With DFT (PBEsol), we obtain for Al2MgO24Si10 [P1] an elastic shear modulus of 20 GPa and a modulus of elasticity of 43 GPa.
Calculations on B2HgO6Sn [R-3] with DFT (r2SCAN) yield a clamped-ion permittivity ε_∞ computed with the r2SCAN functional of 3.75.